| compound | case | method | Zn(central)–Te(leaving) bond length [Å] | magnitude of the imaginary wavenumber [cm⁻¹] | forming Zn–O bond distance [Å] | ∠(incoming group···central atom–leaving group) [degrees] |
|---|---|---|---|---|---|---|
| the first transition state in the aqueous cleavage of the Zn-Te bond of Zn(OH)(H2O)2-TeH (a cluster model of ZnTe) by H3PO4 | 3 further explicit waters, etchant at 1 mol/L, a path on which the metal first binds the new group; at this point: Zn-O forms | B3LYP-D4/C-PCM | 2.576 | 87 | 2.565 | 96 |